We ran DD-PBE0 on HSE06 geometries on a substitutional rhodium impurity at the silicon site (RhSi) in 4H-carborundum (4H crystal, hexagonal (h) silicon lattice site, Q = 0, electron spin 1/2, roughly Cs defect geometry) and found that its net spin on all the C atoms is 0.43 electrons, its net spin on all the Rh atoms is 0.40 electrons and its net spin on all the Si atoms is 0.17 electrons.